Calculated properties

Formula; Case; Method; Remark; d_min(F–Al) [Å]; max. F-Al bond distance [Å]
non-crystalline Al2O3 carrying 7.2 fluorine atoms per nm² of surface; "surface F atom (bonded to 2 Al; level with the surface's top heavy atom; one of 2 alike)"; r2SCAN+rVV10; "one small patch, and a learned potential made the glass; the surface is metastable, as it has a lower form"; 1.72; 2.03